Relaxed structures from a DFT study of H2 adsorbed on Ni-terminated δ-Ni2Si(100) (axes b < a < c) precovered with 2.9 PF3 per nm²

They can include metastable forms and reference structures, such as a clean host or a free molecule. Learned potentials proposed many of the starting structures, and made any amorphous part.

A slab (F9H2Ni48P3Si24), relaxed in rev-vdW-DF2 with the first 32 atoms held:
86
Lattice="10.2355 0 0 -0.551 10.2207 0 0 0 22.5" pbc="T T F"
Ni 0.311 1.679 6
Ni 7.85 4.234 6
Ni 5.154 6.789 6
Ni 2.457 9.344 6
Ni 4.737 0.949 6.646
Ni 2.041 3.504 6.646
Ni 9.58 6.059 6.646
Ni 6.883 8.614 6.646
Si 9.008 0.055 6.872
Si 6.311 2.61 6.872
Si 3.615 5.165 6.872
Si 0.918 7.72 6.872
Si 2.542 1.332 7.232
Si -0.155 3.887 7.232
Si 7.384 6.443 7.232
Si 4.687 8.998 7.232
Ni 8.507 2.226 7.459
Ni 5.81 4.782 7.459
Ni 3.114 7.337 7.459
Ni 0.417 9.892 7.459
Ni 6.777 0.401 8.104
Ni 4.081 2.956 8.104
Ni 1.384 5.511 8.104
Ni 8.923 8.067 8.104
Ni 0.762 2.154 8.508
Ni 8.3 4.709 8.508
Ni 5.604 7.264 8.508
Ni 2.907 9.819 8.508
Ni 9.268 0.329 9.154
Ni 6.571 2.884 9.154
Ni 3.874 5.439 9.154
Ni 1.178 7.994 9.154
Si 4.994 1.216 9.297
Si 2.294 3.775 9.297
Si 9.841 6.331 9.314
Si 7.141 8.89 9.314
Si 8.731 2.458 9.791
Si 6.036 5.02 9.786
Si 3.333 7.573 9.792
Si 0.633 10.12 9.799
Ni 2.772 1.575 9.898
Ni 0.075 4.129 9.911
Ni 7.622 6.694 9.901
Ni 4.917 9.24 9.911
Ni 7.187 0.831 10.565
Ni 4.488 3.386 10.558
Ni 1.791 5.944 10.566
Ni 9.326 8.492 10.58
Ni 0.345 1.706 11.057
Ni 7.891 4.274 11.051
Ni 5.191 6.832 11.051
Ni 2.482 9.38 11.057
Ni 4.713 0.925 11.511
Ni 2.018 3.478 11.511
Ni 9.581 6.035 11.533
Ni 6.859 8.615 11.533
Si 6.249 2.553 12.12
Si 3.561 5.1 12.121
Si 2.521 1.31 12.21
Ni 8.493 2.21 12.243
Si -0.155 3.875 12.238
Ni 5.792 4.763 12.244
Si 7.369 6.427 12.19
Ni 3.098 7.322 12.244
Si 0.85 7.644 12.239
Si 4.675 8.997 12.238
Si 8.385 10.204 12.237
Ni 0.385 9.858 12.26
Ni 4.051 2.925 12.914
Ni 6.734 0.411 12.957
Ni 1.395 5.467 12.958
Ni 8.87 8.011 12.962
H 3.733 2.582 14.481
H 4.312 3.194 14.501
P 6.703 0.697 15.015
P 1.677 5.44 15.016
P 8.534 7.654 14.98
F 8.773 6.185 15.517
F 7.056 7.819 15.522
F 6.408 2.148 15.575
F 3.14 5.219 15.579
F 8.009 0.429 15.861
F 0.95 4.364 15.915
F 1.339 6.724 15.869
F 5.122 10.138 15.923
F 9.28 8.436 16.122

A slab (F9H2Ni48P3Si24), relaxed in rev-vdW-DF2 with the first 32 atoms held:
86
Lattice="10.2355 0 0 -0.551 10.2207 0 0 0 22.5" pbc="T T F"
Ni 0.311 1.679 6
Ni 7.85 4.234 6
Ni 5.154 6.789 6
Ni 2.457 9.344 6
Ni 4.737 0.949 6.646
Ni 2.041 3.504 6.646
Ni 9.58 6.059 6.646
Ni 6.883 8.614 6.646
Si 9.008 0.055 6.872
Si 6.311 2.61 6.872
Si 3.615 5.165 6.872
Si 0.918 7.72 6.872
Si 2.542 1.332 7.232
Si -0.155 3.887 7.232
Si 7.384 6.443 7.232
Si 4.687 8.998 7.232
Ni 8.507 2.226 7.459
Ni 5.81 4.782 7.459
Ni 3.114 7.337 7.459
Ni 0.417 9.892 7.459
Ni 6.777 0.401 8.104
Ni 4.081 2.956 8.104
Ni 1.384 5.511 8.104
Ni 8.923 8.067 8.104
Ni 0.762 2.154 8.508
Ni 8.3 4.709 8.508
Ni 5.604 7.264 8.508
Ni 2.907 9.819 8.508
Ni 9.268 0.329 9.154
Ni 6.571 2.884 9.154
Ni 3.874 5.439 9.154
Ni 1.178 7.994 9.154
Si 4.993 1.224 9.316
Si 2.302 3.774 9.316
Si 9.836 6.33 9.293
Si 7.14 8.885 9.293
Si 8.729 2.46 9.793
Si 6.03 5.014 9.791
Si 3.334 7.571 9.793
Si 0.64 10.127 9.79
Ni 2.772 1.574 9.922
Ni 0.081 4.133 9.9
Ni 7.614 6.685 9.896
Ni 4.92 9.246 9.901
Ni 7.186 0.828 10.571
Ni 4.487 3.385 10.568
Ni 1.788 5.942 10.571
Ni 9.332 8.498 10.565
Ni 0.347 1.719 11.053
Ni 7.884 4.267 11.055
Ni 5.185 6.825 11.055
Ni 2.495 9.382 11.054
Ni 4.72 0.937 11.537
Ni 2.03 3.486 11.537
Ni 9.554 6.044 11.502
Ni 6.869 8.588 11.503
Si 6.253 2.535 12.19
Si -0.173 3.869 12.202
Ni 5.792 4.762 12.236
Si 3.543 5.102 12.19
Si 7.373 6.43 12.214
Si 0.855 7.655 12.173
Si 4.671 8.979 12.204
Ni 0.404 9.878 12.239
Si 8.396 10.209 12.172
Si 2.542 1.332 12.254
Ni 8.485 2.2 12.253
Ni 3.089 7.313 12.253
Ni 6.751 0.338 12.948
Ni 1.321 5.48 12.947
Ni 8.903 8.045 12.927
Ni 4.073 2.949 12.973
H 8.589 7.716 14.495
H 9.179 8.32 14.508
P 4.32 3.214 15.023
P 0.934 5.408 14.983
P 6.163 10.188 14.988
F 9.675 5.611 15.465
F 6.464 8.715 15.486
F 5.767 3.028 15.635
F 4.041 4.648 15.633
F 5.37 0.17 15.791
F 1.213 4.075 15.781
F 7.692 0.722 15.968
F 1.613 6.426 15.978
F 3.521 2.365 16.082

A slab (F9H2Ni48P3Si24), relaxed in rev-vdW-DF2 with the first 32 atoms held:
86
Lattice="10.2355 0 0 -0.551 10.2207 0 0 0 22.5" pbc="T T F"
Ni 0.311 1.679 6
Ni 7.85 4.234 6
Ni 5.154 6.789 6
Ni 2.457 9.344 6
Ni 4.737 0.949 6.646
Ni 2.041 3.504 6.646
Ni 9.58 6.059 6.646
Ni 6.883 8.614 6.646
Si 9.008 0.055 6.872
Si 6.311 2.61 6.872
Si 3.615 5.165 6.872
Si 0.918 7.72 6.872
Si 2.542 1.332 7.232
Si -0.155 3.887 7.232
Si 7.384 6.443 7.232
Si 4.687 8.998 7.232
Ni 8.507 2.226 7.459
Ni 5.81 4.782 7.459
Ni 3.114 7.337 7.459
Ni 0.417 9.892 7.459
Ni 6.777 0.401 8.104
Ni 4.081 2.956 8.104
Ni 1.384 5.511 8.104
Ni 8.923 8.067 8.104
Ni 0.762 2.154 8.508
Ni 8.3 4.709 8.508
Ni 5.604 7.264 8.508
Ni 2.907 9.819 8.508
Ni 9.268 0.329 9.154
Ni 6.571 2.884 9.154
Ni 3.874 5.439 9.154
Ni 1.178 7.994 9.154
Si 4.994 1.217 9.297
Si 2.294 3.775 9.297
Si 9.841 6.331 9.314
Si 7.14 8.89 9.314
Si 8.732 2.458 9.791
Si 6.037 5.021 9.786
Si 3.333 7.574 9.791
Si 0.633 10.12 9.799
Ni 2.772 1.575 9.897
Ni 0.075 4.13 9.911
Ni 7.622 6.694 9.9
Ni 4.917 9.24 9.911
Ni 7.187 0.831 10.566
Ni 4.488 3.386 10.558
Ni 1.791 5.944 10.566
Ni 9.326 8.492 10.581
Ni 0.346 1.706 11.057
Ni 7.891 4.275 11.05
Ni 5.192 6.832 11.05
Ni 2.483 9.381 11.057
Ni 4.713 0.926 11.511
Ni 2.019 3.478 11.511
Ni 9.582 6.036 11.533
Ni 6.86 8.616 11.533
Si 6.25 2.554 12.12
Si 3.562 5.101 12.12
Si 2.522 1.311 12.21
Ni 8.494 2.211 12.242
Si -0.154 3.876 12.238
Ni 5.793 4.763 12.243
Si 7.37 6.428 12.189
Ni 3.099 7.323 12.242
Si 0.851 7.645 12.239
Si 4.676 8.998 12.238
Si 8.386 10.205 12.238
Ni 0.386 9.859 12.26
Ni 4.052 2.926 12.915
Ni 6.734 0.412 12.957
Ni 1.397 5.469 12.958
Ni 8.871 8.012 12.963
H 3.731 2.585 14.48
H 4.312 3.196 14.501
P 6.701 0.698 15.015
P 1.683 5.448 15.016
P 8.53 7.651 14.98
F 8.77 6.182 15.516
F 7.05 7.812 15.517
F 6.414 2.151 15.575
F 3.148 5.235 15.576
F 8.004 0.422 15.864
F 0.961 4.373 15.919
F 1.34 6.734 15.866
F 5.114 10.145 15.921
F 9.272 8.433 16.126

A slab (F9H2Ni48P3Si24), relaxed in rev-vdW-DF2 with the first 32 atoms held:
86
Lattice="10.2355 0 0 -0.551 10.2207 0 0 0 22.5" pbc="T T F"
Ni 0.311 1.679 6
Ni 7.85 4.234 6
Ni 5.154 6.789 6
Ni 2.457 9.344 6
Ni 4.737 0.949 6.646
Ni 2.041 3.504 6.646
Ni 9.58 6.059 6.646
Ni 6.883 8.614 6.646
Si 9.008 0.055 6.872
Si 6.311 2.61 6.872
Si 3.615 5.165 6.872
Si 0.918 7.72 6.872
Si 2.542 1.332 7.232
Si -0.155 3.887 7.232
Si 7.384 6.443 7.232
Si 4.687 8.998 7.232
Ni 8.507 2.226 7.459
Ni 5.81 4.782 7.459
Ni 3.114 7.337 7.459
Ni 0.417 9.892 7.459
Ni 6.777 0.401 8.104
Ni 4.081 2.956 8.104
Ni 1.384 5.511 8.104
Ni 8.923 8.067 8.104
Ni 0.762 2.154 8.508
Ni 8.3 4.709 8.508
Ni 5.604 7.264 8.508
Ni 2.907 9.819 8.508
Ni 9.268 0.329 9.154
Ni 6.571 2.884 9.154
Ni 3.874 5.439 9.154
Ni 1.178 7.994 9.154
Si 4.992 1.221 9.301
Si 2.297 3.773 9.302
Si 9.839 6.333 9.322
Si 7.144 8.888 9.322
Si 8.727 2.458 9.796
Si 6.04 5.024 9.781
Si 3.334 7.571 9.793
Si 0.634 10.122 9.796
Ni 2.772 1.576 9.902
Ni 0.076 4.132 9.909
Ni 7.618 6.689 9.919
Ni 4.921 9.243 9.905
Ni 4.503 3.401 10.531
Ni 7.175 0.837 10.575
Ni 1.799 5.934 10.572
Ni 9.325 8.491 10.574
Ni 2.487 9.381 11.05
Ni 0.344 1.711 11.05
Ni 7.888 4.274 11.054
Ni 5.193 6.829 11.053
Ni 4.709 0.93 11.516
Ni 2.019 3.475 11.518
Ni 9.574 6.036 11.545
Ni 6.866 8.607 11.545
Si 2.517 1.308 12.223
Ni 8.488 2.206 12.242
Si 6.248 2.549 12.176
Si -0.163 3.872 12.229
Ni 5.791 4.761 12.241
Si 3.558 5.101 12.157
Si 7.379 6.436 12.233
Ni 3.096 7.32 12.243
Si 0.857 7.641 12.214
Si 4.674 8.987 12.219
Ni 0.388 9.86 12.236
Si 8.382 10.209 12.235
Ni 4.041 2.918 12.86
Ni 6.716 0.387 12.962
Ni 1.38 5.457 12.961
Ni 8.9 8.036 12.97
P 6.295 0.554 14.989
P 1.672 5.148 14.995
P 8.971 8.044 15.044
H 0.629 1.648 15.313
F 4.923 1.249 15.376
F 2.473 3.845 15.415
H -0.044 1.783 15.619
F 2.506 6.182 15.842
F 0.141 7.92 15.758
F 8.461 9.31 15.838
F 7.226 1.394 15.945
F 8.204 6.942 15.872
F 5.583 9.487 15.887
F 0.45 4.971 15.977

A slab (F9H2Ni48P3Si24), relaxed in rev-vdW-DF2 with the first 32 atoms held:
86
Lattice="10.2355 0 0 -0.551 10.2207 0 0 0 25" pbc="T T F"
Ni 0.311 1.679 6
Ni 7.85 4.234 6
Ni 5.154 6.789 6
Ni 2.457 9.344 6
Ni 4.737 0.949 6.646
Ni 2.041 3.504 6.646
Ni 9.58 6.059 6.646
Ni 6.883 8.614 6.646
Si 9.008 0.055 6.872
Si 6.311 2.61 6.872
Si 3.615 5.165 6.872
Si 0.918 7.72 6.872
Si 2.542 1.332 7.232
Si -0.155 3.887 7.232
Si 7.384 6.443 7.232
Si 4.687 8.998 7.232
Ni 8.507 2.226 7.459
Ni 5.81 4.782 7.459
Ni 3.114 7.337 7.459
Ni 0.417 9.892 7.459
Ni 6.777 0.401 8.104
Ni 4.081 2.956 8.104
Ni 1.384 5.511 8.104
Ni 8.923 8.067 8.104
Ni 0.762 2.154 8.508
Ni 8.3 4.709 8.508
Ni 5.604 7.264 8.508
Ni 2.907 9.819 8.508
Ni 9.268 0.329 9.154
Ni 6.571 2.884 9.154
Ni 3.874 5.439 9.154
Ni 1.178 7.994 9.154
Si 4.998 1.225 9.326
Si 2.302 3.779 9.326
Si 9.835 6.331 9.304
Si 7.141 8.885 9.308
Si 8.726 2.459 9.795
Si 6.027 5.011 9.796
Si 3.334 7.568 9.794
Si 0.646 10.134 9.781
Ni 2.775 1.578 9.921
Ni 0.077 4.131 9.908
Ni 7.614 6.686 9.904
Ni 4.918 9.242 9.909
Ni 9.346 8.512 10.532
Ni 7.194 0.823 10.575
Ni 4.483 3.382 10.575
Ni 1.783 5.95 10.575
Ni 0.345 1.713 11.055
Ni 7.877 4.268 11.051
Ni 5.185 6.817 11.051
Ni 2.49 9.378 11.056
Ni 4.727 0.926 11.546
Ni 2.019 3.491 11.546
Ni 9.55 6.036 11.517
Ni 6.86 8.583 11.521
Si 2.534 1.323 12.236
Si 6.246 2.529 12.226
Si -0.171 3.874 12.224
Ni 5.779 4.749 12.245
Si 3.536 5.095 12.229
Si 7.359 6.416 12.225
Si 0.855 7.657 12.17
Si 4.675 8.981 12.225
Ni 0.395 9.869 12.249
Si 8.396 10.208 12.177
Ni 8.486 2.208 12.25
Ni 3.096 7.313 12.253
Ni 8.883 8.024 12.859
Ni 6.764 0.342 12.963
Ni 4.054 2.926 12.972
Ni 1.323 5.494 12.962
P 4.124 2.987 15.045
P 0.932 5.674 14.994
P 6.42 10.194 14.996
F 9.785 6.337 15.397
F 7.133 8.842 15.413
F 5.505 2.751 15.777
F 3.742 4.328 15.791
F 7.82 0.944 15.902
F 3.245 2 15.905
F 0.817 4.391 15.905
F 1.86 6.543 15.925
F 5.153 10.055 15.926
H 0.315 1.066 17.386
H 0.562 0.671 17.974

A slab (F9H2Ni48P3Si24), relaxed in rev-vdW-DF2 with the first 32 atoms held:
86
Lattice="10.2355 0 0 -0.551 10.2207 0 0 0 25" pbc="T T F"
Ni 0.311 1.679 6
Ni 7.85 4.234 6
Ni 5.154 6.789 6
Ni 2.457 9.344 6
Ni 4.737 0.949 6.646
Ni 2.041 3.504 6.646
Ni 9.58 6.059 6.646
Ni 6.883 8.614 6.646
Si 9.008 0.055 6.872
Si 6.311 2.61 6.872
Si 3.615 5.165 6.872
Si 0.918 7.72 6.872
Si 2.542 1.332 7.232
Si -0.155 3.887 7.232
Si 7.384 6.443 7.232
Si 4.687 8.998 7.232
Ni 8.507 2.226 7.459
Ni 5.81 4.782 7.459
Ni 3.114 7.337 7.459
Ni 0.417 9.892 7.459
Ni 6.777 0.401 8.104
Ni 4.081 2.956 8.104
Ni 1.384 5.511 8.104
Ni 8.923 8.067 8.104
Ni 0.762 2.154 8.508
Ni 8.3 4.709 8.508
Ni 5.604 7.264 8.508
Ni 2.907 9.819 8.508
Ni 9.268 0.329 9.154
Ni 6.571 2.884 9.154
Ni 3.874 5.439 9.154
Ni 1.178 7.994 9.154
Si 4.998 1.223 9.324
Si 2.296 3.776 9.303
Si 9.837 6.328 9.302
Si 7.142 8.889 9.323
Si 8.725 2.457 9.795
Si 6.031 5.014 9.794
Si 3.344 7.579 9.78
Si 0.637 10.126 9.794
Ni 2.774 1.577 9.908
Ni 0.076 4.13 9.903
Ni 7.616 6.688 9.907
Ni 4.921 9.244 9.921
Ni 1.807 5.958 10.531
Ni 7.181 0.827 10.573
Ni 4.48 3.395 10.575
Ni 9.34 8.489 10.575
Ni 0.34 1.714 11.051
Ni 7.883 4.265 11.051
Ni 5.19 6.828 11.054
Ni 2.494 9.382 11.054
Ni 4.718 0.94 11.545
Ni 2.012 3.484 11.518
Ni 9.56 6.03 11.517
Ni 6.875 8.595 11.545
Si 2.527 1.321 12.222
Ni 8.477 2.197 12.241
Si 6.235 2.544 12.226
Si -0.179 3.863 12.223
Ni 5.793 4.762 12.248
Si 3.552 5.104 12.175
Si 7.374 6.428 12.222
Ni 3.094 7.316 12.245
Si 0.86 7.655 12.173
Si 4.682 8.992 12.237
Ni 0.399 9.874 12.249
Si 8.396 10.197 12.221
Ni 1.345 5.472 12.859
Ni 6.753 0.376 12.969
Ni 4.022 2.943 12.962
Ni 8.912 8.008 12.961
P 6.836 0.453 15.041
P 3.631 3.117 14.995
P 9.11 7.636 14.995
F 2.244 3.765 15.403
F 9.813 6.278 15.411
F 8.221 0.216 15.763
F 6.466 1.804 15.773
F 3.542 1.835 15.91
F 4.551 4.003 15.916
F 7.833 7.497 15.912
F -0.281 8.597 15.914
F 5.409 9.7 15.92
H 2.705 6.424 17.708
H 2.038 6.135 17.893
